* WMo₅ (space group P2/m), ε_[100] = -1.5%, uniaxial: PET-OMat-S (machine-learned potential) energy relative to the unstrained cell 3.098 meV/atom, uniaxial stress, positive in tension -4.311 GPa
* ScNb₃ (space group P2/m), ε_[100] = -2%, uniaxial: DFT (PBE) (remark: doubtful) energy relative to the unstrained cell 1.649 meV/atom